Compound  Symmetry  System  Functional  Remark  Result
Si  Fd$\bar{3}$m  Ta_Si at the 30° Shockley partial, Burgers vector 1/6⟨112⟩, line along ⟨110⟩, glide plane (111), core structure: glide set, with its core atoms paired along the line, one defect per 15.4 Å of line  DFT (r2SCAN)  -  distance from Ta to its nearest atom (at the core, charge +1) 2.47 Å; Löwdin charge of Ta (at the core, charge +1) 0.42 e; distance of its best site from the core's centre (charge +1) 1.4 Å; excess Voronoi volume of its best site in the clean core (charge +1) 1.1 %
interstitial Ta atom in amorphous hydrogenated silicon carbonitride, a-SiCN:H, containing 39 at.% H  -  charge +1, mean over cells' lowest sites  DFT (r2SCAN)  this method missed its lab check; the glass is a bond-switching model  distance from Ta to its nearest atom 1.82 Å